{"compound": "tetragonal CuInSe2(101) on top of tetragonal CuGaSe2(101), lattice match 2", "method": "r2SCAN+rVV10 with dielectric-dependent hybrid r2SCAN band edges", "remark": "not checked against measurements", "valence offset (film less substrate) [eV]": -0.04, "conduction offset (film less substrate) [eV]": -0.58}
{"compound": "InGaAs2 channel with an a-Si0.6Hf0.4O2 dielectric", "method": "r2SCAN with hybrid band edges", "remark": "a learned potential made the glass; this method failed its lab check", "electron barrier [eV]": 3.613, "hole barrier [eV]": 3.847}
{"compound": "monoclinic Cu2SiS3(010) on top of cubic BaZrO3(110)", "method": "r2SCAN+rVV10 with HSE06 band edges", "valence offset (film less substrate) [eV]": 2.90, "conduction offset (film less substrate) [eV]": 0.72}
{"compound": "crystalline NbPd on amorphous ZrO2", "method": "r2SCAN with HSE06 band edges", "remark": "a learned potential made the glass; doubtful", "hole barrier [eV]": 3.821}
{"compound": "hexagonal WN(0001) on a rhombohedral YI3(0001) substrate", "method": "r2SCAN+rVV10 with HSE06 band edges", "remark": "this method failed a lab check: a barrier's change between two metals on one substrate", "electron barrier [eV]": 3.07, "hole barrier [eV]": 0.31}
{"compound": "Ca deposited on AlSb(110)", "method": "r2SCAN with HSE06 band edges", "remark": "this method failed a lab check: a barrier's change between two contacts on one III–V crystal; this method failed a lab check: a barrier's change between two nitrides or other such compounds on Si or Ge", "electron barrier [eV]": 0.63, "hole barrier [eV]": 0.94}
{"compound": "monoclinic Ta2O5(100) on top of tetragonal SnO2(101)", "method": "r2SCAN+rVV10 with HSE06 band edges", "valence offset (film less substrate) [eV]": -0.01, "conduction offset (film less substrate) [eV]": 1.82}
{"compound": "interface between largely disordered Zr3Cr and a-ZrO2, interfacial oxygen 4.5 nm⁻²", "method": "r2SCAN", "remark": "a learned potential made the glass", "work function of the parted electrode [eV]": 3.605}